Computed values

Task: estimate the vdW-DF-C09 result for the neutral Scᵢ defect in intermetallic Sc₃Pd₂NiSn₃ (P6̄2m) (27-atom cell, from the pure elements) (remark: doubtful: it includes the strain energy of another functional's geometry).
Answer: E_form 2.78 eV

Q: What does HSE06 give for the neutral V_N defect (site 2 of 3) in In₆N₅As (Cm) (36-atom cell, from the pure elements) (remark: doubtful: it includes the strain energy of another functional's geometry)?
A: The E_form is 1.02 eV.

Q: What does LDA give for a neutral As vacancy (site 3 of 3) in Ga6Al2As3Sb5 (Pm) (32-atom cell, from the pure elements) (remark: doubtful: it includes the strain energy of another functional's geometry)?
A: The E_form is 3.58 eV.

Q: What does HSE06 give for the neutral Tiᵢ defect in intermetallic HfTi₃Ga₂ (Pmc2₁) (24-atom cell, from the pure elements) (remark: doubtful: it includes the strain energy of another functional's geometry)?
A: The E_form is 2.48 eV.

Q: What does r²SCAN give for the neutral Baᵢ defect in Ba₂Au₄AlGe₃ (barium gold aluminum germanide) (P4̄m2) (30-atom cell, from the pure elements)?
A: The E_form is 2.68 eV.

Q: What does LDA give for the neutral V_S defect (site 4 of 4) in Zn₂SSe (Pm) (32-atom cell, from the pure elements) (remark: doubtful: it includes the strain energy of another functional's geometry)?
A: The E_form is 4.25 eV.

Task: estimate the LDA result for the neutral Au_Ga defect (4-fold site) in intermetallic Ca₂MgAu₄Ga₃ (P4̄m2) (30-atom cell, from the pure elements) (remark: doubtful: it includes the strain energy of another functional's geometry).
Answer: E_form 0.13 eV

Task: estimate the r²SCAN result for the neutral Hᵢ defect in intermetallic RhPd₈ (I4/mmm) (27-atom cell, Rh-rich).
Answer: E_form -0.04 eV

Task: estimate the HSE06 result for a neutral Cd vacancy in CuCdAlS3 (Cm) (36-atom cell, from the pure elements) (remark: doubtful: it includes the strain energy of another functional's geometry).
Answer: E_form 3.09 eV

Task: estimate the PBEsol result for the neutral V_O defect (6-fold site) in BaNi₂Sn₂O₇ (barium nickel tin oxide) (I4/mmm) (24-atom cell, from the pure elements) (remark: not the ground state).
Answer: E_form 4.06 eV

Q: What does PET-OMat-S (machine-learned potential) give for the neutral V_Mo defect in intermetallic MoPd₄ (I4/m) (30-atom cell, Mo-rich)?
A: The E_form is 2.12 eV.

Q: What does PBEsol give for the neutral Baᵢ defect in Ba₂MgB₂S₆ (C2/m) (33-atom cell, from the pure elements) (remark: doubtful: two programs disagree under PBEsol)?
A: The E_form is -0.96 eV.

Task: estimate the PET-MAD-S 1.6 (machine-learned potential) result for a neutral Sc-on-Zn antisite in Sc4PdZnAl2 (R-3m) (32-atom cell, from the pure elements).
Answer: E_form 1.21 eV

Q: What does SevenNet-0 (machine-learned potential) give for the neutral V_O defect (2-fold site) in hexagonal KLiSO₄ (42-atom cell, from the pure elements)?
A: The E_form is 3.08 eV.

Q: What does HSE06 give for the neutral V_Pd defect (site 1 of 2) in intermetallic Pd₃Au (I4/mmm) (32-atom cell, Au-rich) (remark: doubtful: it includes the strain energy of another functional's geometry)?
A: The E_form is 0.97 eV.

Task: estimate the PET-OMat-S (machine-learned potential) result for the neutral V_Rh defect in intermetallic IrRhNiAl₃ (P3m1) (36-atom cell, from the pure elements).
Answer: E_form 1.65 eV

Q: What does AM05 give for the neutral Vac_N defect (next to 5 Ti and 1 V) in ZrTi₆VN₄ (zirconium titanium vanadium nitride) (Amm2) (24-atom cell, from the pure elements) (remark: doubtful: it includes the strain energy of another functional's geometry)?
A: The E_form is 4.89 eV.

Task: estimate the PET-MAD-S 1.6 (machine-learned potential) result for the neutral Vac_V defect (next to 4 C and 2 N) in Hf₂V₂C₃N (Pmmm) (32-atom cell, from the pure elements).
Answer: E_form 3.45 eV

Task: estimate the SCAN result for the neutral Liᵢ defect in Al₃P₂As (Pm) (48-atom cell, from the pure elements) (remark: doubtful: it includes the strain energy of another functional's geometry).
Answer: E_form 0.29 eV

Q: What does MACE-MPA-0 (machine-learned potential) give for the neutral V_Nb defect in NbCoP (niobium cobalt phosphide) (P31m) (27-atom cell, from the pure elements)?
A: The E_form is 1.97 eV.

Task: estimate the r²SCAN+rVV10 result for the neutral V_Mn defect in MnBr₂ (manganese bromide) (P6₃mc) (24-atom cell, Br-rich).
Answer: E_form -0.44 eV

Task: estimate the SCAN+rVV10 result for the neutral Zr_Nb defect (site 2 of 2) in ZrNb₂N₃ (zirconium niobium nitride) (R32) (48-atom cell, from the pure elements) (remark: doubtful: it includes the strain energy of another functional's geometry).
Answer: E_form -1.16 eV

Task: estimate the PET-OMat-S (machine-learned potential) result for the neutral V_Mn defect (4-fold site) in Mn₃B₂ (manganese boride) (P4/mbm) (40-atom cell, Mn-rich).
Answer: E_form 2.03 eV

Q: What does PBEsol give for a neutral Mg interstitial in SrMg4In8 (C2/m) (26-atom cell, from the pure elements)?
A: The E_form is 0.78 eV.

Q: What does HSE06 give for the neutral V_Hf defect in intermetallic HfZrNi₄ (F4̄3m) (24-atom cell, from the pure elements) (remark: doubtful: it includes the strain energy of another functional's geometry)?
A: The E_form is 0.14 eV.

Task: estimate the r²SCAN result for the neutral Sᵢ defect in Cd₄ZnSSe₄ (R3m) (30-atom cell, from the pure elements).
Answer: E_form 1.46 eV

Task: estimate the HSE06 result for the neutral V_Se defect in Li₂SrSe₂ (lithium strontium selenide) (P3̄m1) (30-atom cell, from the pure elements) (remark: doubtful: it includes the strain energy of another functional's geometry).
Answer: E_form 4.92 eV

Q: What does MS1 give for the neutral Oᵢ defect in Ac₂PH₂Br (P3̄m1) (24-atom cell, from the pure elements) (remark: doubtful: it includes the strain energy of another functional's geometry)?
A: The E_form is -3.51 eV.

Task: estimate the rSCAN result for a neutral Se-on-Te antisite (next to 3 Pb and 3 Sn) in Pb2SnSeTe2 (P3m1) (24-atom cell, from the pure elements) (remark: doubtful: it includes the strain energy of another functional's geometry).
Answer: E_form -0.29 eV

Task: estimate the PBEsol result for the neutral V_Ni defect in Ni₂Si₃ (nickel silicide) (P6₃/mmc) (40-atom cell, Si-rich).
Answer: E_form 1.05 eV

Task: estimate the LDA result for a neutral Zr vacancy (8-fold site) in Zr5Pb3As (P63/mcm) (36-atom cell, from the pure elements) (remark: doubtful: it includes the strain energy of another functional's geometry).
Answer: E_form 2.67 eV

Task: estimate the HSE06 result for the neutral Hᵢ defect in Ta₃TiC₃Si (Cm) (24-atom cell, from the pure elements) (remark: doubtful: it includes the strain energy of another functional's geometry).
Answer: E_form 0.19 eV